a-InZnO (In:Zn = 1:1), O atom (bonded to 2 In and 1 Zn; 3.79 Å from the defect) at an O vacancy holding one H (charge +1; as H on metal; the missing O was bonded to 4 In; nearest metals In at 2.1 Å, In at 2.2 Å, In at 2.8 Å, Zn at 3.2 Å and In at 3.2 Å)
functional: HSE06 on r2SCAN geometries
remark: such values missed their lab check; a learned potential made the glass; includes a lasting rearrangement of the glass
NQCC C_Q for ¹⁷O: 3.61 MHz

nitrogen incorporated in place of oxygen in the amorphous InGaZnO4 network, at an O site originally bonded to Ga at 1.88 Å, Zn at 2.06 Å, Ga at 2.15 Å, In at 2.18 Å
functional: r2SCAN meta-GGA
remark: a learned potential made the glass; not checked against measurements, and a related check on crystals missed; the RPA puts such levels lower in energy; one site in one model; may include the glass's own relaxation; includes a lasting rearrangement of the glass
(+1/-1) thermodynamic transition level below the conduction band edge: 0.77 eV

β-Ga2O3, C_O-N_O, charge +1, on the O site with 3 Ga at 1.84 to 1.94 Å, atom: N with 1 C at 1.30 Å and 2 Ga at 1.93 to 2.08 Å, part of the defect
functional: r2SCAN ΔSCF
remark: such values missed their lab check
N 1s core-level binding energy shift relative to substitutional N on the O site in charge state -1: 2.82 eV
initial-state term of ΔEB(N 1s) (reference: N on the O site, defect charge -1): 2.79 eV
final-state component of the N 1s CLS (vs. N_O with q = -1): 0.03 eV

alpha-Al2O3, Br_O, total spin moment of 1 μB in the +2 charge state and 0 μB in the +1 charge state, with a metastable structure in the +1 charge state
functional: HSE06 hybrid DFT
remark: one charge is never the lowest (negative U); such values missed their lab check
Franck–Condon energy EFC in final charge state +2, from the ground-state geometry of initial charge state +1: 1.08 eV
Huang–Rhys S of the final charge state +2 after a vertical transition at the geometry of charge state +1: 20
effective phonon frequency ħΩ for charge state +2 in the +2/+1 configuration coordinate diagram: 41 meV
Franck–Condon energy EFC in final charge state +1, from the ground-state geometry of initial charge state +2: 1.34 eV
Huang–Rhys S of the final charge state +1 after a vertical transition at the geometry of charge state +2: 24
effective phonon frequency ħΩ for charge state +1 in the +2/+1 configuration coordinate diagram: 47 meV